Task: estimate the r2SCAN meta-GGA result for T2-MgAl2C2 (P-3m1).
Answer: density-of-states mass of the electrons 1.28 mₑ, electron mass in the lightest direction 0.35 mₑ, electron mass in the heaviest direction 0.47 mₑ, electrons' distance to the next band at their edge 2.18 eV, density-of-states mass of the holes 3.20 mₑ and hole mass in the lightest direction 0.28 mₑ

Q: What does r2SCAN meta-GGA give for L21 InAu₂Lu?
A: The resistivity at 300 K of a square wire 8 nm wide in r2SCAN is 28.3 μΩ cm.

Q: What does r2SCAN meta-GGA give for ScLaSrO₄ (Cmcm)?
A: The energy of formation is -3.13 eV/atom.

Task: estimate the r2SCAN+rVV10 result for MoPb12S2 (P-3m1).
Answer: largest atomic moment 1.58 μB, magnetisation 0.00 T, size of the spin polarisation at Fermi level 0.0 % and lead of parallel spins over the best other order -210 meV per magnetic atom

Task: estimate the r2SCAN+rVV10 result for MnAgAs (P4/nmm).
Answer: theoretical least direct gap 0.47 eV

Task: estimate the PBEsol, with the gap widened to HSE06's result for 2H-LiNbS2 (P63/mmc) (carriers: electrons).
Answer: electronic permittivity with the gap widened to HSE06's 10.7 and static permittivity with the gap widened to HSE06's 13.9

Task: estimate the r2SCAN+rVV10 result for kesterite ZnCu₂GeS₄.
Answer: volume 18.3 Å³/atom

Q: What does r2SCAN+rVV10 give for BiTl (P4/mmm)?
A: The density is 11.07 g/cm³, the cohesive energy is 2.42 eV/atom and the states at Fermi level is 0.484 per eV per atom.